DFT results

amorphous ternary oxide containing indium and zinc in a mole ratio of 1 to 1, O atom (bonded to 4 In; 2.84 Å from the defect) at an O vacancy holding one H (charge +1; as H on metal; the missing O was bonded to 2 In and 2 Zn; nearest metals Zn at 1.9 Å, In at 2.1 Å, Zn at 2.6 Å, In at 3.0 Å and In at 3.6 Å) by r²SCAN (remark: such values missed their lab check; a learned potential made the glass) => NQCC C_Q for ¹⁷O 1.41 MHz, EFG asymmetry parameter η 0.68